Ti12In2TlSn (space group No. 187) | PBEsol | lowest optical-branch frequency at the BZ center (negative for an imaginary mode) 75.33 cm-1
Ba2CuTeO6 (space group No. 139) | PBEsol | crystal density 7.015 g cm⁻³ | average nearest-neighbor distance ⟨dNN⟩ 2.131 Å | Ba-site bond length averaged over the 8 nearest neighbours 2.855 Å
GaIn2Sb3 (space group No. 156) | PET-OMat-S (machine-learned potential) | Voigt–Reuss–Hill shear modulus 18.05 GPa | aggregate Young's modulus Y (VRH) 46.46 GPa | C11 62.89 GPa | C12 24.63 GPa | C13 19.60 GPa | C33 73.81 GPa
MnZn5Te6 (space group No. 156) | PET-OMat-S (machine-learned potential) | formation energy from the elements -0.41 eV/atom
Ba2NaRuO6 (space group Fm-3m) | PBE | crystal density 5.692 g cm⁻³ | average nearest-neighbor distance ⟨dNN⟩ 2.143 Å | unit-cell edge length a 8.326 Å | Ru-site bond length averaged over the 6 nearest neighbours 1.894 Å
Pb2MnZnO4 (space group No. 123) | vdW-DF-C09 (remark: not the ground state; doubtful: it includes the strain energy of another functional's geometry) | formation energy from the elements -1.20 eV/atom
TiTaO4 (space group No. 115) | MACE-MPA-0 (machine-learned potential) | lowest optical-branch frequency at the BZ center (negative for an imaginary mode) -136.4 cm-1
rhombohedral potassium niobate, uniaxial [0001] strain of -1% | PBE | unit-cell edge length a 5.745 Å | unit-cell parameter c 6.989 Å | crystal density 4.489 g cm⁻³ | average nearest-neighbor distance ⟨dNN⟩ 2.071 Å | shortest Nb–neighbor distance in the first coordination shell 1.896 Å | longest center-to-vertex distance in the Nb coordination polyhedron 1.896 Å [experiment: unstrained KNbO3 (rhombic, Amm2): density = 4.64 g/cm³]
V3Cr3Ga2 (space group No. 25) | PBEsol | DOS within ~0.2 eV of EF 1.040 states/eV per atom
WMo3Se8 (space group Pmm2) | r²SCAN+rVV10 | formation energy from the elements -0.72 eV/atom
nickel bromide (NiBr2) (space group No. 166), biaxial ε∥ = +1.6%, (0001) plane | r²SCAN+rVV10 | magnetization M 0.67 μ_B/atom
wurtzite gallium nitride | LDA | incompressibility 199 GPa [experiment: bulk modulus = 207 GPa (wurtzite, single crystal, X-ray diffraction)]
rock-salt hafnium nitride (space group No. 225), biaxial ε∥ = -0.8%, (001) plane | PBE | DOS within ~0.2 eV of EF 0.305 states/eV per atom | Fermi-surface average of vF 10.77 10⁵ m/s | strain energy 3.211 meV per atom | average in-plane stress (tensile positive) -5.506 GPa
CsO3Cl (space group No. 62), biaxial ε∥ = +3.6%, (001) plane | HSE06@PBE | calculated band gap 7.30 eV
ZrNbC2 (space group No. 166), in the unit cell of VNbC2 | PBE | DOS within ~0.2 eV of EF 0.269 states/eV per atom | Fermi-surface average of vF 6.900 10⁵ m/s
In3AlSb3As (space group No. 6), uniaxial [010] strain of +1.2% | PBE | longest center-to-vertex distance in the As coordination polyhedron 2.739 Å | average transverse strain -0.316 %